{"compound": "monolayer of MoS2", "system": "one impact of a neutral 25 eV Xe atom, incident along the normal, aimed at a point 0.1 Å from the highest Mo atom, on a line that passes 1.77 Å from S at the top and 1.80 Å from S at the top, slab at 0 K", "method": "r2SCAN molecular dynamics", "remark": "one trajectory, not a mean", "maximum depth d_max of Xe below the topmost host atom (negative above it) [angstrom]": -0.32, "closest-approach distance r_min of the projectile to any molybdenum atom [angstrom]": 2.23, "closest-approach distance r_min of the projectile to any sulfur atom [angstrom]": 2.35, "max. recoil energy (target S atoms) [eV]": 1.50, "max. recoil energy (target Mo atoms) [eV]": 2.82}